Calculated properties

crystal & system & theory & remark & core-level Cl 2p3/2 binding energy (from the vacuum level of the adsorbate-free surface, calibrated to one measured line) [eV] \\
\hline
hydroxyl-covered monoclinic HfO2(-111) with OH densities of 2.3 nm⁻² (terminal) and 2.3 nm⁻² (bridging) & Cl atom (bonded to Hf of the surface) of intact adsorbed SiMe2Cl2, surface concentration Γ = 0.76 nm⁻² & PBEsol ΔSCF on r2SCAN+rVV10 geometries & its lab check passed, but had no case like this; partly dissociated, with a bond stretched by over 18%; at best metastable, as a reacted form is lower & 203.21 \\
TMS-functionalized α-cristobalite SiO2(101) with 2.4 O-TMS and 2.4 OH per nm² & Cl atom (bonded to In; one of 3 alike) of intact adsorbed InCl3, surface concentration Γ = 0.61 nm⁻² & PBEsol ΔSCF on r2SCAN+rVV10 geometries & its lab check passed, but had no case like this; one of several forms of this termination & 203.99 \\